Simulation summary

- HfZrCo<sub>2</sub>Zn [Imm2], +1.5% strain applied along the [010] axis: DFT (PBEsol) lowest zone-centre optic mode frequency (negative when imaginary) 134.0 cm⁻¹
- NiCoO<sub>2</sub> [R-3m]: HISS lowest zone-centre optic mode frequency (negative when imaginary) 207.3 cm⁻¹
- Nb<sub>2</sub>Pt [I4/mcm], under 12 GPa: DFT (r2SCAN) lowest zone-centre optic mode frequency (negative when imaginary) 88.96 cm⁻¹
- Ta<sub>4</sub>NiCo [I422], +1.5% strain applied along the [001] axis: DFT (r2SCAN) lowest zone-centre optic mode frequency (negative when imaginary) 64.44 cm⁻¹
- ordered Hf<sub>0.5</sub>Zr<sub>0.5</sub>RuSb [P-4m2], +2.4% strain applied along the [110] axis: DFT (r2SCAN) lowest zone-centre optic mode frequency (negative when imaginary) 83.06 cm⁻¹
- orthorhombic CuGeO<sub>3</sub> [Pmma], biaxial ε<sub>∥</sub> = +0.5%, (001) plane: MACE-MPA-0+D3(BJ) (machine-learned potential) (remark: not the ground state) lowest zone-centre optic mode frequency (negative when imaginary) 54.73 cm⁻¹
- Mg<sub>3</sub>PCl<sub>3</sub> [Pm]: PET-OMat-S (machine-learned potential) lowest zone-centre optic mode frequency (negative when imaginary) 58.52 cm⁻¹
- Cs2K2OIBr [I4mm], lattice fixed to that of Cs2Rb2OIBr: DFT (r2SCAN) lowest zone-centre optic mode frequency (negative when imaginary) 30.58 cm⁻¹, mean high-frequency relative permittivity 2.668, polarization-averaged long-wavelength refractive index 1.633
- TaAgAl [Imma]: DFT (PBEsol) lowest zone-centre optic mode frequency (negative when imaginary) 42.61 cm⁻¹
- ordered Rb<sub>0.5</sub>K<sub>0.5</sub>ZnAs [P-3m1]: DFT-LDA lowest zone-centre optic mode frequency (negative when imaginary) 56.84 cm⁻¹
- CoPtSe<sub>4</sub> [P2/m]: r2SCAN+rVV10 lowest zone-centre optic mode frequency (negative when imaginary) 114.8 cm⁻¹
- PbCdSe<sub>2</sub> [R3m], lattice parameters set to PbHgSe<sub>2</sub> values: DFT-LDA lowest zone-centre optic mode frequency (negative when imaginary) 25.41 cm⁻¹
- ordered Na<sub>0.5</sub>Li<sub>1.5</sub>BeS<sub>2</sub> [Cm], under 2 GPa: DFT (r2SCAN) lowest zone-centre optic mode frequency (negative when imaginary) 105.2 cm⁻¹
- Si<sub>5</sub>C [P3m1], lattice parameters set to Ge<sub>5</sub>C values: PET-OMat-S (machine-learned potential) lowest zone-centre optic mode frequency (negative when imaginary) 116.9 cm⁻¹
- Cd<sub>4</sub>Hg<sub>2</sub>S<sub>4</sub>TeSe [P1], biaxial ε<sub>∥</sub> = +3%, (001) plane: DFT (PBEsol) lowest zone-centre optic mode frequency (negative when imaginary) 28.65 cm⁻¹
- Cs<sub>2</sub>TeO<sub>4</sub> [I4/mmm], lattice parameters set to Rb<sub>2</sub>TeO<sub>4</sub> values: r2SCAN+D3(BJ) lowest zone-centre optic mode frequency (negative when imaginary) 101.5 cm⁻¹, mean high-frequency relative permittivity 3.961, polarization-averaged long-wavelength refractive index 1.990, linear birefringence (e-ray index minus o-ray index) -0.063
- Sc<sub>4</sub>TiN<sub>4</sub> [I4/m]: MACE-MPA-0 (machine-learned potential) lowest zone-centre optic mode frequency (negative when imaginary) 204.6 cm⁻¹
- TiSn2O6 [P-31m], on the lattice of ZrSn2O6: hybrid DFT (HSE06) lowest zone-centre optic mode frequency (negative when imaginary) -140.4 cm⁻¹
- MgPdCuGa [F-43m]: DFT (r2SCAN) lowest zone-centre optic mode frequency (negative when imaginary) 109.7 cm⁻¹
- MgGa2Se4 [R-3m], on the lattice of MgAl2Se4: PET-OMat-S+D3(BJ) (machine-learned potential) lowest zone-centre optic mode frequency (negative when imaginary) 29.43 cm⁻¹
- ordered HgS<sub>0.5</sub>Se<sub>0.5</sub> [I-42d]: DFT-LDA lowest zone-centre optic mode frequency (negative when imaginary) 21.91 cm⁻¹
- ordered Ba<sub>0.375</sub>Sr<sub>0.625</sub>Ge<sub>2</sub> [Pm]: PET-MAD-S 1.6 (machine-learned potential) lowest zone-centre optic mode frequency (negative when imaginary) 38.58 cm⁻¹
- Cs<sub>2</sub>SrOsO<sub>6</sub> [Fm-3m]: r2SCAN+D3(BJ) lowest zone-centre optic mode frequency (negative when imaginary) 88.63 cm⁻¹, mean high-frequency relative permittivity 4.159, polarization-averaged long-wavelength refractive index 2.039, linear birefringence (e-ray index minus o-ray index) 0.000
- GaAl<sub>2</sub>P<sub>3</sub> [Imm2], -1% strain applied along the [100] axis: DFT (r2SCAN) lowest zone-centre optic mode frequency (negative when imaginary) 125.8 cm⁻¹, mean phonon thermal conductivity κ<sub>ph</sub> at a temperature of 300 K 47.26 W/(m K), Tr(κ<sub>L</sub>)/3 at 300 K with zero isotopic mass variance 48.53 W/(m K)
- Al<sub>3</sub>Cu<sub>2</sub> [I4/mmm], under 4 GPa: DFT (r2SCAN) lowest zone-centre optic mode frequency (negative when imaginary) 116.9 cm⁻¹
- Gd<sub>3</sub>As<sub>2</sub>Bi [P-3m1]: DFT (PBEsol) lowest zone-centre optic mode frequency (negative when imaginary) 73.54 cm⁻¹
- Zr2Fe2Al [Immm], +3% uniaxial strain along [100], other dimensions held: DFT (r2SCAN) lowest zone-centre optic mode frequency (negative when imaginary) 128.3 cm⁻¹
- BaHfBi<sub>2</sub> [R-3m], (0001) plane strained biaxially by +2%, remaining dimensions unchanged: hybrid DFT (HSE06) lowest zone-centre optic mode frequency (negative when imaginary) 64.92 cm⁻¹
- Au<sub>2</sub>SnSb [R-3m], biaxial ε<sub>∥</sub> = -1.5%, (11-20) plane: hybrid DFT (HSE06) lowest zone-centre optic mode frequency (negative when imaginary) 76.21 cm⁻¹
- Mg<sub>2</sub>GaBiO<sub>6</sub> [R3]: DFT (PBEsol) lowest zone-centre optic mode frequency (negative when imaginary) 173.9 cm⁻¹, mean high-frequency relative permittivity 5.245, polarization-averaged long-wavelength refractive index 2.290
- Ag2HgGeTe4 [I-4], +0.75% biaxial strain in the (001) plane: DFT (r2SCAN) lowest zone-centre optic mode frequency (negative when imaginary) 20.00 cm⁻¹
- In<sub>4</sub>AlGaAs<sub>4</sub>Sb<sub>2</sub> [P1]: DFT (r2SCAN) lowest zone-centre optic mode frequency (negative when imaginary) 43.49 cm⁻¹